Simulation summary

## B2PN, sheet, +3% biaxial strain in its plane
WC results
ionization energy: 5.26 eV

## BiSb3S6, isolated sheet
revPBE results
remark: doubtful
ionization energy: 5.20 eV

## MgZnPI, sheet, +3% uniaxial strain in its plane, at right angles to a shortest lattice vector, other dimensions held
PW91 results
remark: doubtful
ionization energy: 3.19 eV

## Bi3SbS6, isolated sheet
PBE0@PBE results
remark: doubtful
ionization energy: 6.82 eV

## W2MoS6 (tungsten molybdenum sulfide), isolated sheet
hybrid DFT (HSE06) results
ionization energy: 6.17 eV

## HfS2 (hafnium sulfide), isolated sheet
DFT (r2SCAN) results
ionization energy: 6.73 eV

## MoO3 (molybdenum oxide), isolated sheet, +2% biaxial strain in its plane
DFT-PBE results
ionization energy: 8.62 eV

## Mo2SSe3, isolated sheet, -1.5% uniaxial strain along a shortest lattice vector
vdW-DF-cx results
remark: doubtful
ionization energy: 5.38 eV